First-principles data

compound & system & method & remark & result \\
\hline
amorphous-phase La2Si2O7 & reaction La-O + H2 → La-H + H-O of one molecule with one La-O bond, at one 2.53 Å bond picked as typical, with the attacked La bonded to 8 O, and the leaving O to 4 La at angles of 93°, 103° and 111° to the bond & r2SCAN+rVV10 & a learned potential made the glass; other bonds change too; counted from a lower form of the glass & ZPE(pre-reaction complex) − ZPE(free molecule) − ZPE(empty glass) 0.19 eV; ZPE(TS) − ZPE(free gas) − ZPE(empty glass) 0.20 eV; change in zero-point energy on reaction (from the free molecule and the empty glass) 0.20 eV \\
clean Ru(0001) surface & band of the rock of CH3 bonded to In (the lower in wavenumber of 2 such; 3 modes per cell) at the reacting site after the step InMe3 → InMe2* + Me*, 1.0 nm² cell & rev-vdW-DF2 & not checked against measurements; the product may have lower forms & I_IR per cell (E ⊥ surface) 0.1 km/mol \\
bare Si(100), with buckled dimers (p(2×2)) & one impact of a neutral 25 eV Ne atom, incident along the normal, on a line that passes 1.79 Å from Si at the top and 0.84 Å from Si 1.4 Å below the top, slab at 0 K, depths below the host's highest atom, negative above it & r2SCAN molecular dynamics & one trajectory, not a mean & instantaneous projectile kinetic energy (t = 25.1 fs) 14.14 eV; instantaneous projectile kinetic energy (t = 28.5 fs) 12.82 eV; instantaneous projectile kinetic energy (t = 50.1 fs) 5.99 eV; instantaneous projectile kinetic energy (t = 87 fs) 1.67 eV; instantaneous projectile kinetic energy (t = 128.5 fs) 2.34 eV; instantaneous projectile kinetic energy (t = 167.9 fs) 2.82 eV \\
acetylacetone (enol) adsorbed on fluorinated bixbyite In2O3(111), with 10.1 F per nm² & coverage 0.56 per nm², intact & RPBE-D3//r2SCAN+rVV10 & not checked against measurements; one of several forms of this termination & adsorption energy (negative if bound) -0.86 eV \\